Calculated properties

1. Pb2TiRuO6 (P4/mmm): TPSS net spin moment 0.16 μB per atom
2. RuFe3Al4 (P4/mmm): PBEsol net spin moment 0.29 μB per atom